Simulation summary

We ran rev-vdW-DF2 on SiHF on (131)-oriented C54 TiSi2 with a mixed Si/Ti terminating layer (crystal axes chosen so that a < b < c) (remark: some starts fell apart, so it may be short-lived) and found that its nearest-neighbor distance from adsorbate Si to surface Si is 2.34 angstrom, its minimum adsorbate–surface Si–Ti distance is 2.63 angstrom, its minimum adsorbate–surface H–Ti distance is 1.91 angstrom, its internal F-Si bond length of the adsorbate is 1.63 angstrom and its internal Si-H bond length of the adsorbate is 1.66 angstrom.